Simulation summary

crystal & case & theory & remark & log10 of the uptake rate on H-terminated Si over that on SiO2 (350 °C) \\
\hline
2×1 reconstruction of Si(100) saturated with one H per dimer atom, compared against amorphous SiO2 carrying 4.1 OH per nm² & initial uptake of bis(cyclopentadienyl)dihydridomolybdenum with no inhibitor, precursor supplied at 10 Pa & transition-state theory on HSE06-D3(BJ)//r2SCAN+rVV10 (no better than guessing on published processes) & r2SCAN+rVV10 missed its lab check on sticking probabilities; first steps on ideal surfaces, not a film's selectivity; one patch of a glass that a learned potential made; the slab has a lower form; this approach missed its lab check on selectivity; uptake on H-terminated Si is rough; uptake on SiO2 may be too high & -4.7 \\